At the rev-vdW-DF2 level, the band of the Si-O stretch of OH bonded to Si (the lower in wavenumber of 2 such; one mode per cell) at the reacting site before the step O-H* + O-SiH3* → (O)2SiH2* + H2 (earlier: SiH3(NiPr2) binds at O-H and loses NiPr2 as HNiPr2) on a-SiO2 (4.1 OH/nm²) (lateral cell size 1.5 nm²) (remark: such values missed their lab check in r2SCAN+rVV10; one small patch, and a learned potential made the glass) shows a harmonic wavenumber of 904 cm-1. According to RPBE//rev-vdW-DF2, MoH2Cp2 adsorbed on Si-terminated tetragonal MoSi2(112) precovered with 3.6 N(CH3)2 per nm² (simulation cell of 1.65 nm² in the surface plane) (remark: the same calculation in rev-vdW-DF2 missed its lab check on clean surfaces; an adsorbed state may be short-lived; it binds differently on the clean surface) has a change in adsorption energy from the clean surface (positive if weaker) of 2.29 eV. At the rev-vdW-DF2//r2SCAN+rVV10 level, the etch step ClF3(g) → ClF (near the surface, with no covalent bond to it) + F (on 1 Ge) + F (on 1 Si) (ClF3 breaking its Cl-F bond) on clean Si0.5Ge0.5(100)-p(2×2) with buckled dimers (periodic slab with a lateral area of 1.22 nm²) (remark: not checked against measurements; a lower product lies off this path; one random arrangement of the alloy) shows a reaction energy (from the separated reactants to the product) of -6.11 eV. According to DFT-r2SCAN, an O atom (bonded to 2 In and 2 Ga; 2.93 Å from the defect) at interstitial H (charge -1; as H on metal; nearest metals Ga at 1.5 Å, In at 2.3 Å, Ga at 3.4 Å, Ga at 3.7 Å and Zn at 3.8 Å) in non-crystalline In–Ga–Zn oxide with [In]:[Ga]:[Zn] = 3:2:1 (remark: such values missed their lab check; a learned potential made the glass; usually not the lowest form at this charge; includes a lasting rearrangement of the glass) has a quadrupole coupling C_Q of ¹⁷O of 3.01 MHz and a field-gradient asymmetry η of 0.01. At the PBE0-D3(BJ)//ωB97X-D3(BJ) level, the complex of RhCl(CO)2 with Si(CH2CHCH2)(CH3)3 formed when Rh(CH2CHCH2)(CO)2 and SiCl(CH3)3 exchange ligands in the gas phase (S = 0) (remark: not checked against measurements) shows an enthalpy at 298 K relative to the separated reactants of 12.7 kJ/mol. According to LAK on r2SCAN geometries, an O atom (bonded to 1 In and 2 Ga at 1.84 to 2.14 Å) (the higher in coupling of 2 such) in amorphous In-Ga oxide (In:Ga = 1:5) (defect-free, quenched sample 3) (remark: such values missed their lab check; a learned potential made the glass) has a quadrupole coupling C_Q of ¹⁷O of 5.49 MHz. According to LAK on r2SCAN geometries, an O atom (bonded to 2 In and 1 Zn; 3.42 Å from the defect) at an O vacancy (charge 0; the missing O was bonded to 3 In and 1 Zn; nearest metals In at 2.1 Å, In at 2.1 Å, Zn at 2.6 Å, In at 2.9 Å and Zn at 3.7 Å) in non-crystalline In–Ga–Zn oxide with [In]:[Ga]:[Zn] = 10:1:1 (remark: such values missed their lab check; a learned potential made the glass) has a quadrupole coupling C_Q of ¹⁷O of 4.12 MHz. At the r2SCAN+rVV10//rev-vdW-DF2 level, the reaction Ru(dmbd)(CO)3* → Ru(dmbd)(CO)2* + CO* on Ru(0001) precovered with 7.5 NH per nm² (1.59 nm² cell, dmbd: 2,3-dimethylbutadiene) (remark: the same calculation in rev-vdW-DF2 missed its lab check on clean surfaces' barriers; the layer has a lower arrangement that the search missed) shows an energy of the transition state relative to the gas-phase reactant of -3.47 eV and an energy of the transition state less that on the clean surface, both relative to the gas of 0.75 eV. At the RPBE//rev-vdW-DF2 level, atomic Br adsorbed on Si-terminated NbSi2(10-12) precovered with 15.6 Si per nm² (simulation cell of 1.53 nm² in the surface plane) (remark: the same calculation in rev-vdW-DF2 missed its lab check on clean surfaces; the surface itself rearranges; the layer rearranges into a lower form than its reference; an adsorbed state may be short-lived; the layer has a lower arrangement that the search missed; the layer is metastable) shows an adsorption energy (negative if bound) of -2.75 eV and a change in adsorption energy from the clean surface (positive if weaker) of -0.01 eV. According to HISS, an O vacancy with added 2 H near the interface of SiO2 on the polar faces of 4H-SiC (depth 2.6 Å from interface 1 into amorphous SiO2, 4H-SiC Si face (0001)) (remark: one site in one model; a metastable level in HSE06; includes a wider rearrangement of the stack; its rebonding leaves an atom further out short of a bond; the same calculation in HSE06 missed its lab check) has a transition level above valence band of 4H-SiC (+2/+1) of 1.42 eV and a transition level above valence band of 4H-SiC (+1/0) of 1.11 eV. At the ωB97M-V//ωB97X-D3(BJ) level, the homogeneous gas-phase protolytic reaction between PtF6 and CH3SH producing Pt(CH3S)F5 and HF (remark: this method missed its lab check on activation energies; one step's saddle wasn't found in DFT; strong spin-orbit coupling is left out) shows a transition-state enthalpy at 298 K (relative to the separated reactants, triplet path, step 2 of 2) of -213.7 kJ/mol. According to DFT-HSE06, Sc,V-codoped polar orthorhombic HfO2 (Pca2₁) with 3.12% Sc and 3.12% V on the cation sites (zero pressure, one Hf30ScVO64 SQS) has a mean static permittivity (at fixed strain) of 23.2, a static permittivity along the long axis a (at fixed strain) of 20.3, a static permittivity along b (at fixed strain) of 25.0 and a static permittivity along the polar axis c (at fixed strain) of 24.5.